Simulation summary

* monoclinic HfO2 (P21/c), N on O's site next to Ta on Hf's site, on the O site with 4 Hf neighbours at a mean 2.20 Å, net spin 1 μB at charge -1 and 2 μB at charge -2: HSE06 (remark: the pair isn't bound at some charges; the host also self-traps holes; such values missed their lab check) FWHM at 0 K of the luminescence from hole capture by a centre of charge -2 0.51 eV